Simulation summary

binary-encounter-Bethe (BEB) theory on Hartree-Fock orbitals with an ωB97M-V threshold run on gaseous nBuNH2, name: butylamine (remark: not checked against measurements) finished: total electron-impact ionization cross section at 70 eV = 13.2 Å², total electron-impact ionization cross section at 100 eV = 12.9 Å², total electron-impact ionization cross section at 200 eV = 10.3 Å², total electron-impact ionization cross section at 500 eV = 6.06 Å², total electron-impact ionization cross section at 1000 eV = 3.68 Å²